ordered AlZrTe0.5Se0.5 [#99], (110) plane strained biaxially by +2%, remaining dimensions unchanged
functional: r2SCAN
optical reflectance for 589 nm light: 57.81 %
n(589 nm): 2.576
k at 589 nm: 3.411
n(193 nm): 1.393
k at 193 nm: 2.397

HfZr2N3 [#11]
functional: MACE-MPA-0 (machine-learned potential)
remark: without LO-TO splitting
highest phonon wavenumber at q = 0 (without LO–TO splitting): 482 1/cm

H6SeSBr2 [#160]
functional: r²SCAN+D3(BJ)
remark: doubtful: it relaxed to a cell whose proportions differ from the given one's by over 8%
harmonic average of the effective mass of holes over crystal directions: 0.811 mₑ

ZrTi6C2N5 [#8]
functional: PET-OMat-S (machine-learned potential)
B0: 251 GPa